DFT results

- La2TiO5 (Cmcm): DFT (r2SCAN) high-frequency dielectric constant ε_∞ (r2SCAN) 4.19
- Sr3Ga2P4 (C2/c): DFT (r2SCAN) high-frequency dielectric constant ε_∞ (r2SCAN) 8.18
- ordered Mg0.2Zn0.8Te (P3m1, no. 156): DFT (r2SCAN) high-frequency dielectric constant ε_∞ (r2SCAN) 7.07
- Y2ZnS4 (Pnma, no. 62): DFT (r2SCAN) high-frequency dielectric constant ε_∞ (r2SCAN) 5.46
- inverse spinel Mg2SnO4 (Imma, no. 74): DFT (r2SCAN) high-frequency dielectric constant ε_∞ (r2SCAN) 3.24
- Rb2CdO2 (Pbcn, no. 60): DFT (r2SCAN) high-frequency dielectric constant ε_∞ (r2SCAN) 3.43
- Ge2SiSe6 (I-42d, no. 122): DFT (r2SCAN) high-frequency dielectric constant ε_∞ (r2SCAN) 6.63
- corundum-type In2O3: DFT (r2SCAN) high-frequency dielectric constant ε_∞ (r2SCAN) 4.47 [expt.: In2O3 (Ia-3): electronic permittivity = 3.95]
- BiBO3 (P21/c, no. 14): DFT (r2SCAN) high-frequency dielectric constant ε_∞ (r2SCAN) 4.21
- BaZr(AsO4)2 (C2/m): DFT (r2SCAN) high-frequency dielectric constant ε_∞ (r2SCAN) 3.05
- Ga2GeO5 (Cmcm, no. 63): DFT (r2SCAN) high-frequency dielectric constant ε_∞ (r2SCAN) 3.66
- TiSn2O4 (P42/mbc, no. 135): DFT (r2SCAN) high-frequency dielectric constant ε_∞ (r2SCAN) 6.58